NaBa$_{4}$Ta$_{3}$O$_{12}$ (Im-3m) / r2SCAN / m$_{e}$*: 0.83 m₀
ScMoN$_{2}$ (R-3m) / r2SCAN / atomic volume: 10.5 Å^3/atom